Computed values

We ran DFT-r2SCAN on Cd3 La1 Se5 Tl1 (P3m1) and found that its ε∞ (r2SCAN) is 6.77.